compound, case, method, remark, result
hydroxylated m-HfO₂(1̄11) slab with 2.3 singly coordinated and 2.3 bridge-bonded OH groups per nm² of surface, "C atom (bonded to 3 H and Si; C-Si 1.85 Å) of intact adsorbed SiMe2Cl2, coverage 0.76 per nm²", r2SCAN ΔSCF on r2SCAN+rVV10 geometries, "not checked against measurements; partly dissociated, with a bond stretched by over 18%; at best metastable, as a reacted form is lower", core-level C 1s binding-energy shift (relative to C bonded to 3 H and Si in gaseous SiMe2Cl2) -1.24 eV; initial-state part of the C 1s shift (relative to C bonded to 3 H and Si in gaseous SiMe2Cl2) -0.28 eV; final-state (screening) part of the C 1s shift (relative to C bonded to 3 H and Si in gaseous SiMe2Cl2) -0.96 eV
(101) face of alpha-cristobalite SiO₂ with 2.4 O-bound trimethylsilyl groups and 2.4 OH groups per square nanometre, "C atom (in a molecule with no bond to the surface; bonded to 3 H and C; one of 3 alike) of intact adsorbed (3-aminopropyl)triethoxysilane, coverage 0.61 per nm²", HSE06 ΔSCF on r2SCAN+rVV10 geometries, not checked against measurements; one of several forms of this termination, core-level C 1s binding-energy shift (relative to C bonded to 3 H and C in gaseous APTES) -0.27 eV